{"compound": "gas-phase reaction SiHMe3 → SiMe2 + CH4", "method": "PBE0-D3(BJ)", "magnitude of the transition state's imaginary frequency [cm-1]": 1211, "Si-H distance in the transition state (breaking bond) [Å]": 1.523, "Si-C distance in the transition state (breaking bond) [Å]": 2.229, "C-H distance in the transition state (forming bond) [Å]": 1.485}